First-principles data

According to TASK, an As dangling bond (backed by one Al, one Ga and one In) with added F near the interface of Al2O3 on As-terminated In0.5Ga0.5As(001) (in the In$_{0.5}$Ga$_{0.5}$As, 1.1 Å away from interface 1 with Al$_{2}$O$_{3}$, top (001) face, arsenic termination) (remark: one site in one model; one charge is only metastable; a lower structure may be missing; the passivant doesn't stay bonded at the defect; the defect moves or rebonds away from this site; the same calculation in HSE06 missed its lab check) has a trap energy E$_{T}$ − E$_{V}$ for the -1/-2 transition, with respect to the In$_{0.5}$Ga$_{0.5}$As valence band of 1.12 eV.